Q: What does TM give for the (001) surface of Pb4CdS5 [I4/m] (5.9 Å film)?
A: The ionization potential (IP) is 4.7 eV.

Task: estimate the HSE06 result for Hf3Pb [Pm-3m].
Answer: calculated energy band gap 0.0 eV

Q: What does r2SCAN+rVV10 give for a (110)-oriented surface of Fr2NaAlCl6 [Fm-3m, no. 225] (10.9 Å thin film)?
A: The electron affinity χ is 2.4 eV.

Task: estimate the r²SCAN result for a Pb-on-In substitution in Sc6In2O [Fm-3m, no. 225] (1/8 substitution).
Answer: ΔE_sub 0.2 eV